Computed values

Formula  Symmetry  Case  Method  Remark  Result
Ag₈In  I4/mmm  -  LDA  doubtful: it includes the strain energy of another functional's geometry  E_form 0.0 eV atom⁻¹
Sb2SeSTe  Cc  -  LDA  doubtful: it relaxed to a cell whose proportions differ from the given one's by over 8%  polycrystalline transverse sound velocity 1.515 km s⁻¹; Debye temperature from elastic constants 165.2 K
Cs₂Li₄AsSb  Pmm2  -  DD-r2SCANH  -  theoretical minimum direct band gap 1.822 eV
Sc₂In₂Al₃N₇  R3m  -  PBEsol  doubtful  lattice thermal conductivity parallel to c (300 K) 6.839 W/(m K)
antiperovskite Sr₃SnO  -  +2.4% biaxial strain in the (001) plane  N12  -  E_strained − E_unstrained 8.412 meV per atom; mean in-plane stress (negative in compression) 2.151 GPa
CsNaZnS2  C2/c  -  r2SCAN  -  atomic volume 26 Å^3/atom
AlPt₂In  Pmm2  -  WC  -  density of states within about 0.2 eV of the Fermi energy 0.327 states/eV per atom; average electron speed at the Fermi level 8.178 10⁵ m/s
Ba₂HfTaO₆  P4/mmm  -  MACE-MPA-0 (machine-learned potential)  without LO-TO splitting  highest optical phonon frequency at Γ 583 cm^-1
ZrAu₂In  Pmmm  on the lattice of ZrIr2In  HSE06  -  theoretical band gap Eg 0.0 eV
Rb4AgH5  R-3m  -  HSE06  without LO-TO splitting  highest optical phonon frequency at Γ 826 cm^-1
Mg2CdZn2S5  I-4m2  -  LDA  -  E_form -1.1 eV atom⁻¹
Y2LaInO  P4/mmm  -  SevenNet-l3i5 (machine-learned potential)  -  atomic volume 23 Å^3/atom